## zircon (ZrSiO4), yttrium on the zirconium site, charge -1
r2SCAN results
remark: such values missed their lab check; the frozen core may make Si's shifts 10 to 20% too large
initial-state Si 2p BE shift vs. the perfect crystal (avg. of 2 atoms, 3.0 Å from defect center): -0.43 eV
initial-state Si 2p core-level shift ΔEB with respect to the perfect crystal for the atom at 3.7 Å from the defect centre: -0.40 eV

## 4H-SiC, sulfur–silicon complex (S(C)–Si(C)), 4H polytype, charge 0, on the C site with 4 Si at 1.88 to 1.90 Å and the C site with 4 Si at 1.89 Å
r2SCAN results
remark: such values missed their lab check; the frozen core may make Si's shifts 10 to 20% too large
initial-state ΔEB(Si 2p) w.r.t. perfect crystal (one atom at r = 3.6 Å from defect center, higher-valued of 2 site types at this r): -0.35 eV